Relaxed structures from a DFT study of interstitial Na at the C core of the Lomer edge dislocation in SiC (F-43m)

They can include metastable forms and reference structures, such as a clean host or a free molecule. Learned potentials proposed many of the starting structures, and made any amorphous part.

The defect in the dipole's cell (C280NaSi280, charge +1), relaxed in r2SCAN:
561
Lattice="15.3561 -15.482 -1.5404 15.3562 15.482 1.5401 0 0 12.3218" pbc="T T T"
Si 15.318 -13.819 0.001
C 13.919 -12.651 0.001
C 16.97 -12.726 0
Si 15.748 -9.396 0.001
Si 18.825 -9.446 0.001
Si 12.739 -9.316 0.002
Si 9.73 -9.202 0.002
C 20.43 -8.358 0.001
C 14.278 -8.264 0.001
C 17.314 -8.305 0.001
C 8.187 -8.194 0.001
C 11.272 -8.206 0.001
Si 6.649 -5.161 0
Si 9.725 -5.161 0
Si 12.733 -5.072 0
Si 15.727 -4.99 0.001
Si 18.812 -4.954 0.001
Si 21.944 -4.908 0.011
Si 25.143 -4.908 0.011
C 8.187 -4.177 0
C 5.178 -4.059 0
C 11.196 -4.059 0
C 14.163 -3.906 0
C 17.211 -3.861 0
C 20.334 -3.796 0.001
C 26.753 -3.796 0.001
C 23.544 -3.742 0.043
Si 7.038 -1.04 0
Si 9.336 -1.04 0
Si 4.18 -0.678 0
Si 12.194 -0.678 0
Si 1.132 -0.583 0.001
Si 15.243 -0.583 0.001
Si 18.342 -0.512 0.002
Si 28.745 -0.512 0.002
Si 21.532 -0.355 0.006
Si 25.556 -0.355 0.006
C 15.068 -14.906 1.54
Si 14.076 -11.561 1.54
Si 17.124 -11.633 1.54
C 18.759 -10.564 1.54
C 15.666 -10.489 1.54
C 12.679 -10.373 1.54
Si 8.187 -7.18 1.541
Si 11.273 -7.184 1.541
Si 14.287 -7.195 1.541
Si 17.322 -7.195 1.541
Si 20.428 -7.214 1.543
Si 23.543 -7.218 1.542
C 6.64 -6.175 1.541
C 9.734 -6.175 1.541
C 12.778 -6.117 1.541
C 15.787 -6.082 1.541
C 18.865 -6.078 1.541
C 21.983 -6.047 1.546
Si 8.187 -3.175 1.54
Si 5.251 -3.017 1.54
Si 11.123 -3.017 1.54
Si 14.038 -2.822 1.541
Si 17.092 -2.759 1.541
Si 20.25 -2.668 1.541
Si 26.837 -2.669 1.541
C 6.771 -2.049 1.54
C 9.603 -2.049 1.541
C 3.93 -1.759 1.54
C 12.444 -1.759 1.54
C 15.463 -1.67 1.54
C 18.557 -1.611 1.539
C 28.53 -1.611 1.539
C 21.77 -1.481 1.539
C 25.318 -1.482 1.539
Si 6.235 1.433 1.54
Si 10.14 1.433 1.541
Si 3.05 1.596 1.541
Si 13.325 1.596 1.541
Si 16.413 1.663 1.542
Si 19.432 1.764 1.544
Si 27.655 1.764 1.544
Si 22.254 2.089 1.542
Si 24.833 2.088 1.542
C 8.187 2.407 1.54
C 4.78 2.654 1.54
C 11.595 2.653 1.54
C 14.761 2.756 1.541
C 17.811 2.831 1.541
C 20.699 3.049 1.541
C 26.388 3.049 1.541
C 23.544 3.323 1.541
Si 6.621 5.939 1.541
Si 9.754 5.939 1.541
Si 12.905 6.035 1.541
Si 15.983 6.086 1.542
Si 18.992 6.166 1.542
Si 22.001 6.28 1.542
C 8.187 7.106 1.541
C 11.301 7.124 1.542
C 14.417 7.176 1.541
C 17.453 7.218 1.541
C 20.459 7.276 1.541
Si 18.998 10.41 1.541
Si 12.919 10.528 1.542
Si 16.003 10.492 1.541
C 14.519 11.621 1.541
C 17.568 11.575 1.54
Si 23.544 -2.534 1.555
Si 15.318 -13.819 3.079
C 13.919 -12.651 3.08
C 16.97 -12.726 3.08
Si 15.748 -9.396 3.08
Si 18.825 -9.447 3.08
Si 12.739 -9.316 3.079
Si 9.73 -9.202 3.079
C 20.429 -8.36 3.08
C 14.278 -8.264 3.08
C 17.314 -8.306 3.08
C 8.187 -8.194 3.08
C 11.272 -8.206 3.08
Si 6.649 -5.161 3.081
Si 9.726 -5.161 3.081
Si 12.734 -5.071 3.081
Si 15.729 -4.989 3.081
Si 18.816 -4.951 3.081
Si 21.96 -4.885 3.081
Si 25.127 -4.885 3.081
C 8.187 -4.177 3.081
C 5.178 -4.059 3.081
C 11.197 -4.059 3.081
C 14.164 -3.906 3.081
C 17.214 -3.86 3.081
C 20.337 -3.793 3.081
C 26.75 -3.793 3.081
C 23.544 -3.696 3.081
Si 7.038 -1.04 3.081
Si 9.337 -1.04 3.081
Si 4.178 -0.678 3.081
Si 12.196 -0.678 3.081
Si 1.128 -0.583 3.081
Si 15.247 -0.583 3.081
Si 18.351 -0.515 3.081
Si 28.736 -0.515 3.081
Si 21.548 -0.362 3.081
Si 25.54 -0.362 3.081
C 5.897 0.376 3.081
C 10.478 0.376 3.081
C 2.799 0.514 3.081
C 13.576 0.514 3.081
C 16.663 0.576 3.081
C 19.759 0.673 3.081
C 27.328 0.673 3.08
C 22.725 1.068 3.081
C 24.362 1.068 3.081
Si 8.187 3.573 3.081
Si 4.907 3.758 3.081
Si 11.468 3.758 3.081
Si 14.607 3.849 3.081
Si 17.655 3.921 3.081
Si 20.608 4.103 3.081
Si 26.479 4.103 3.081
Si 23.544 4.291 3.081
C 6.596 4.78 3.081
C 9.779 4.779 3.081
C 12.972 4.918 3.081
C 16.065 4.993 3.081
C 19.052 5.109 3.081
C 22.013 5.271 3.081
C 25.074 5.271 3.081
Si 11.303 8.268 3.083
Si 14.409 8.287 3.081
Si 17.444 8.287 3.081
Si 20.458 8.298 3.081
C 9.748 9.435 3.086
C 12.866 9.404 3.082
C 15.943 9.4 3.081
C 18.953 9.365 3.081
Si 14.639 12.723 3.081
Si 17.692 12.66 3.081
C 16.268 13.812 3.08
C 15.073 -14.905 4.621
Si 14.081 -11.557 4.616
Si 17.126 -11.632 4.62
C 18.76 -10.563 4.621
C 15.668 -10.488 4.619
C 12.682 -10.371 4.619
Si 8.187 -7.181 4.62
Si 11.273 -7.185 4.62
Si 14.286 -7.195 4.62
Si 17.322 -7.195 4.62
Si 20.428 -7.214 4.618
Si 23.543 -7.218 4.619
C 6.64 -6.176 4.621
C 9.734 -6.176 4.621
C 12.778 -6.118 4.621
C 15.787 -6.083 4.62
C 18.865 -6.078 4.62
C 21.983 -6.047 4.615
Si 8.187 -3.174 4.621
Si 5.251 -3.017 4.621
Si 11.123 -3.017 4.621
Si 14.038 -2.822 4.621
Si 17.092 -2.759 4.621
Si 20.25 -2.668 4.62
Si 26.837 -2.669 4.62
Si 23.544 -2.534 4.606
C 6.771 -2.049 4.621
C 9.603 -2.049 4.621
C 3.93 -1.759 4.621
C 12.444 -1.759 4.621
C 15.463 -1.67 4.621
C 18.557 -1.611 4.622
C 28.53 -1.611 4.622
C 21.77 -1.481 4.622
C 25.318 -1.482 4.622
Si 6.235 1.433 4.621
Si 10.14 1.433 4.621
Si 3.05 1.596 4.62
Si 13.325 1.596 4.62
Si 16.413 1.663 4.62
Si 19.433 1.764 4.617
Si 27.655 1.764 4.617
Si 22.254 2.089 4.619
Si 24.833 2.088 4.619
C 8.187 2.406 4.621
C 4.78 2.654 4.621
C 11.595 2.653 4.621
C 14.761 2.756 4.621
C 17.811 2.831 4.62
C 20.699 3.049 4.62
C 26.388 3.049 4.62
C 23.544 3.323 4.621
Si 6.62 5.938 4.621
Si 9.754 5.938 4.621
Si 12.906 6.034 4.621
Si 15.983 6.086 4.62
Si 18.992 6.166 4.619
Si 22.001 6.28 4.619
C 8.187 7.105 4.621
C 11.302 7.122 4.621
C 14.417 7.176 4.62
C 17.453 7.218 4.62
C 20.459 7.276 4.62
Si 18.997 10.411 4.621
Si 12.915 10.531 4.621
Si 16.001 10.493 4.621
C 14.517 11.622 4.621
C 17.567 11.576 4.621
C 23.544 -3.742 6.118
Si 15.328 -13.816 6.158
C 16.974 -12.724 6.161
C 13.931 -12.644 6.158
Si 15.749 -9.396 6.16
Si 18.826 -9.446 6.16
Si 12.74 -9.316 6.16
Si 9.73 -9.203 6.16
C 20.43 -8.358 6.16
C 14.278 -8.264 6.161
C 17.314 -8.306 6.16
C 8.187 -8.195 6.161
C 11.272 -8.207 6.161
Si 6.649 -5.162 6.161
Si 9.725 -5.162 6.161
Si 12.733 -5.072 6.161
Si 15.727 -4.99 6.161
Si 18.812 -4.954 6.16
Si 21.944 -4.908 6.151
Si 25.143 -4.908 6.151
C 8.187 -4.177 6.161
C 5.178 -4.059 6.161
C 11.196 -4.059 6.161
C 14.162 -3.907 6.161
C 17.211 -3.861 6.161
C 20.334 -3.796 6.16
C 26.753 -3.796 6.16
Si 7.038 -1.04 6.161
Si 9.336 -1.04 6.161
Si 4.18 -0.678 6.161
Si 12.194 -0.678 6.161
Si 1.132 -0.583 6.161
Si 15.243 -0.583 6.16
Si 18.342 -0.512 6.159
Si 28.745 -0.512 6.159
Si 21.532 -0.355 6.155
Si 25.556 -0.355 6.155
C 5.898 0.376 6.161
C 10.477 0.376 6.161
C 2.801 0.515 6.161
C 13.573 0.515 6.161
C 16.658 0.577 6.161
C 19.749 0.679 6.16
C 27.339 0.68 6.16
C 22.723 1.069 6.164
C 24.364 1.069 6.164
Si 8.187 3.573 6.161
Si 4.908 3.758 6.161
Si 11.467 3.758 6.161
Si 14.605 3.85 6.16
Si 17.65 3.925 6.156
Si 20.604 4.108 6.156
Si 26.483 4.108 6.156
Si 23.544 4.299 6.154
C 6.596 4.78 6.161
C 9.778 4.78 6.161
C 12.97 4.918 6.161
C 16.063 4.994 6.16
C 19.049 5.111 6.159
C 22.011 5.273 6.159
C 25.076 5.273 6.159
Si 11.303 8.268 6.158
Si 14.409 8.287 6.16
Si 17.444 8.286 6.16
Si 20.458 8.297 6.16
C 9.748 9.435 6.155
C 12.866 9.404 6.16
C 15.943 9.399 6.161
C 18.953 9.364 6.161
Si 14.639 12.723 6.161
Si 17.692 12.66 6.161
C 16.268 13.812 6.161
Si 23.544 -2.67 7.623
C 15.09 -14.901 7.701
Si 14.082 -11.556 7.701
Si 17.127 -11.632 7.701
C 18.761 -10.562 7.701
C 15.669 -10.488 7.701
C 12.682 -10.372 7.701
Si 8.187 -7.182 7.701
Si 11.272 -7.186 7.701
Si 14.286 -7.196 7.701
Si 17.321 -7.196 7.701
Si 20.427 -7.214 7.7
Si 23.543 -7.218 7.7
C 6.64 -6.177 7.701
C 9.734 -6.177 7.701
C 12.777 -6.118 7.701
C 15.786 -6.083 7.701
C 18.864 -6.079 7.701
C 21.984 -6.045 7.699
Si 8.187 -3.175 7.701
Si 5.253 -3.018 7.701
Si 11.122 -3.018 7.701
Si 14.034 -2.823 7.701
Si 17.08 -2.761 7.701
Si 20.226 -2.672 7.7
Si 26.861 -2.672 7.7
C 6.772 -2.049 7.701
C 9.602 -2.049 7.701
C 3.933 -1.759 7.702
C 12.441 -1.758 7.701
C 15.455 -1.669 7.702
C 18.538 -1.607 7.703
C 28.549 -1.607 7.703
C 21.706 -1.46 7.705
C 25.381 -1.461 7.705
Si 6.237 1.433 7.701
Si 10.138 1.433 7.701
Si 3.054 1.597 7.701
Si 13.321 1.597 7.701
Si 16.403 1.666 7.698
Si 19.411 1.784 7.683
Si 27.676 1.785 7.683
Si 22.25 2.11 7.686
Si 24.838 2.11 7.686
C 8.187 2.406 7.701
C 4.782 2.654 7.701
C 11.593 2.654 7.701
C 14.756 2.758 7.701
C 17.8 2.838 7.698
C 20.691 3.056 7.698
C 26.396 3.056 7.698
C 23.544 3.336 7.696
Si 6.621 5.939 7.701
Si 9.754 5.939 7.701
Si 12.905 6.035 7.701
Si 15.982 6.086 7.7
Si 18.991 6.166 7.7
Si 22.001 6.279 7.7
C 8.187 7.106 7.701
C 11.301 7.124 7.7
C 14.417 7.176 7.701
C 17.453 7.218 7.701
C 20.459 7.275 7.701
Si 18.998 10.41 7.701
Si 12.919 10.527 7.7
Si 16.003 10.491 7.701
C 14.519 11.621 7.701
C 17.568 11.575 7.701
Si 15.328 -13.816 9.245
C 16.975 -12.724 9.242
C 13.931 -12.644 9.245
Si 15.749 -9.396 9.242
Si 18.826 -9.446 9.242
Si 12.74 -9.316 9.243
Si 9.73 -9.203 9.243
C 20.43 -8.358 9.242
C 14.278 -8.264 9.242
C 17.314 -8.306 9.242
C 8.187 -8.195 9.242
C 11.272 -8.206 9.242
Si 6.649 -5.162 9.242
Si 9.725 -5.162 9.242
Si 12.732 -5.072 9.242
Si 15.726 -4.991 9.242
Si 18.809 -4.955 9.241
Si 21.943 -4.903 9.241
Si 25.144 -4.903 9.241
C 8.187 -4.177 9.241
C 5.179 -4.059 9.242
C 11.195 -4.059 9.242
C 14.161 -3.907 9.241
C 17.208 -3.861 9.241
C 20.329 -3.795 9.241
C 26.758 -3.796 9.241
C 23.544 -3.72 9.241
Si 7.039 -1.041 9.241
Si 9.336 -1.041 9.242
Na 23.543 -0.92 9.242
Si 4.184 -0.678 9.242
Si 12.19 -0.678 9.242
Si 1.145 -0.582 9.242
Si 15.23 -0.583 9.242
Si 18.296 -0.514 9.241
Si 28.791 -0.514 9.241
Si 21.324 -0.284 9.241
Si 25.763 -0.284 9.241
C 5.9 0.376 9.242
C 10.474 0.376 9.242
C 2.807 0.515 9.242
C 13.567 0.516 9.242
C 16.641 0.581 9.242
C 19.68 0.708 9.242
C 27.407 0.708 9.241
C 22.652 1.116 9.241
C 24.435 1.115 9.241
Si 8.187 3.573 9.242
Si 4.908 3.759 9.242
Si 11.466 3.758 9.242
Si 14.604 3.85 9.241
Si 17.649 3.925 9.241
Si 20.603 4.108 9.241
Si 26.484 4.108 9.241
Si 23.544 4.298 9.241
C 6.596 4.781 9.242
C 9.778 4.78 9.242
C 12.97 4.919 9.242
C 16.062 4.994 9.242
C 19.049 5.11 9.241
C 22.011 5.272 9.241
C 25.077 5.272 9.241
Si 11.304 8.268 9.241
Si 14.41 8.286 9.241
Si 17.445 8.286 9.241
Si 20.458 8.296 9.241
C 9.747 9.437 9.239
C 12.867 9.403 9.241
C 15.944 9.399 9.241
C 18.953 9.364 9.241
Si 14.651 12.721 9.241
Si 17.697 12.659 9.241
C 16.275 13.813 9.242
C 15.073 -14.904 10.782
Si 14.081 -11.557 10.786
Si 17.126 -11.632 10.783
C 18.761 -10.563 10.782
C 15.668 -10.488 10.783
C 12.682 -10.371 10.784
Si 8.187 -7.182 10.782
Si 11.272 -7.185 10.782
Si 14.286 -7.196 10.782
Si 17.321 -7.196 10.782
Si 20.427 -7.214 10.783
Si 23.543 -7.218 10.783
C 6.64 -6.176 10.782
C 9.734 -6.176 10.782
C 12.777 -6.118 10.782
C 15.786 -6.083 10.782
C 18.864 -6.079 10.782
C 21.984 -6.045 10.784
Si 8.187 -3.175 10.782
Si 5.253 -3.018 10.782
Si 11.122 -3.017 10.782
Si 14.034 -2.823 10.782
Si 17.08 -2.761 10.782
Si 20.226 -2.672 10.783
Si 26.861 -2.672 10.783
C 6.772 -2.049 10.782
C 9.603 -2.049 10.782
C 3.933 -1.759 10.782
C 12.441 -1.758 10.782
C 15.455 -1.669 10.781
C 18.538 -1.607 10.78
C 28.549 -1.607 10.78
C 21.706 -1.46 10.778
C 25.381 -1.461 10.778
Si 6.237 1.433 10.782
Si 10.138 1.433 10.782
Si 3.054 1.597 10.783
Si 13.321 1.597 10.782
Si 16.403 1.666 10.785
Si 19.411 1.784 10.8
Si 27.676 1.785 10.8
Si 22.25 2.11 10.797
Si 24.838 2.11 10.797
C 8.187 2.407 10.782
C 4.782 2.654 10.782
C 11.593 2.654 10.782
C 14.756 2.758 10.782
C 17.8 2.838 10.785
C 20.691 3.056 10.785
C 26.396 3.056 10.785
C 23.544 3.336 10.786
Si 6.621 5.939 10.782
Si 9.754 5.939 10.782
Si 12.905 6.035 10.782
Si 15.982 6.086 10.783
Si 18.991 6.166 10.783
Si 22.001 6.279 10.783
C 8.187 7.107 10.782
C 11.301 7.124 10.782
C 14.417 7.176 10.782
C 17.453 7.218 10.782
C 20.459 7.275 10.782
Si 18.999 10.409 10.782
Si 12.922 10.527 10.782
Si 16.005 10.491 10.782
C 14.522 11.62 10.782
C 17.57 11.575 10.782
Si 23.544 -2.67 10.86
C 5.898 0.376 12.322
C 10.477 0.376 12.322
C 2.801 0.515 12.322
C 13.573 0.515 12.322
C 16.658 0.577 12.322
C 19.749 0.68 12.323
C 27.339 0.68 12.323
C 22.723 1.069 12.319
C 24.364 1.069 12.319
Si 8.187 3.573 12.322
Si 4.908 3.758 12.322
Si 11.467 3.758 12.323
Si 14.605 3.85 12.323
Si 17.65 3.925 12.327
Si 20.604 4.108 12.327
Si 26.483 4.108 12.327
Si 23.544 4.299 12.329
C 6.596 4.78 12.322
C 9.778 4.78 12.322
C 12.97 4.919 12.323
C 16.062 4.994 12.323
C 19.049 5.111 12.324
C 22.011 5.273 12.324
C 25.076 5.274 12.324
Si 11.304 8.268 12.323
Si 14.41 8.286 12.323
Si 17.445 8.286 12.323
Si 20.458 8.297 12.322
C 9.747 9.437 12.325
C 12.867 9.403 12.323
C 15.944 9.399 12.322
C 18.953 9.364 12.322
Si 14.65 12.721 12.323
Si 17.697 12.659 12.322
C 16.275 13.813 12.322
